{"compound": "bare Ru(10-10)", "system": "MoCl5 adsorbed on a full inhibitor layer of (dimethylamino)trimethylsilane (bound by SiMe3(NMe2) → SiC5H14N* + ½ H2; 2.2 per nm²), less one molecule per cell,, 0.92 nm² cell, gas at 10 Pa", "method": "transition-state theory on rev-vdW-DF2//r2SCAN+rVV10", "remark": "not checked against measurements; its electronic state is in doubt; r2SCAN+rVV10's magnetism here may be an artefact; the inhibitors move aside, over an unknown barrier; with estimated vibrations", "log10 of the equilibrium fractional coverage by the intact molecule at 400 °C, ignoring reactions": 0.0}
{"compound": "a-HfO₂ with a surface OH coverage of 6.7 per nm²", "system": "reaction [C7H5O2]* + Hf(NMe2)4 → NMe2* + [C7H5O2]Hf(NMe2)3* (Hf(NMe2)4 = tetrakis(dimethylamido)hafnium) at a full inhibitor layer of benzoic acid (bound by PhCOOH + OH* → C7H5O2* + H2O; 5.0 per nm²), less one molecule per cell,, 1.19 nm² cell, gas at 10 Pa", "method": "transition-state theory on r2SCAN+rVV10", "remark": "not checked against measurements; from a constrained structure, not a true saddle; one patch of a glass that a learned potential made; with estimated vibrations", "log10 of the prefactor of the reaction from the adsorbed state in s⁻¹ at 250 °C": 7.5, "log10 of the rate constant from the adsorbed state in s⁻¹ at 250 °C": -27.6}
{"compound": "bare tungsten(110)", "system": "MoOF4 adsorbed on a full inhibitor layer of butanethiol (bound by BuSH → C4H9S* + ½ H2; 6.1 per nm²), 1.48 nm² cell", "method": "r2SCAN+rVV10", "remark": "the adsorbed precursor is ionized, so this holds only at about one per cell", "minimum Mo(molecule)–H(inhibitor) distance [Å]": 2.79, "vertical distance of the precursor's Mo above the undisturbed layer's highest heavy atom [Å]": 2.6, "sum of the Bader net atomic charges over the adsorbed molecule [e]": -0.61}
{"compound": "bare TiN(100)", "system": "reaction [C5H4N]* + Mo(cht)(CO)3 → [C5H4N]Mo(cht)(CO)2* + CO (Mo(cht)(CO)3 = tricarbonyl(cycloheptatriene)molybdenum) at a full inhibitor layer of pyridine (bound by pyridine → C5H4N* + ½ H2; 4.5 per nm²), 1.78 nm² cell, gas at 10 Pa", "method": "transition-state theory on optB88-vdW//r2SCAN+rVV10", "remark": "not checked against measurements; from a constrained structure, not a true saddle; its electronic state is in doubt; with estimated vibrations", "log10 of the rate constant from the adsorbed state in s⁻¹ at 250 °C": -44.1}
{"compound": "a-SiO₂ with a surface OH coverage of 4.1 per nm²", "system": "H2O adsorbed on a full inhibitor layer of (dimethylamino)dimethyl(octyl)silane (bound by SiMe2(nOct)(NMe2) + H* → SiC10H23* + C2H7N; 2.8 per nm²), 1.45 nm² cell", "method": "r2SCAN+rVV10", "remark": "this method missed its lab check on layers' densities and losses; one patch of a glass that a learned potential made; the reference surface relaxed to a lower form; the slab has a lower form", "non-dissociative adsorption energy (negative if bound) [eV]": -0.41}
{"compound": "bare Cu(100)", "system": "RuO4 adsorbed, 1.01 nm² cell", "method": "r2SCAN+rVV10", "non-dissociative adsorption energy (negative if bound) [eV]": -3.67}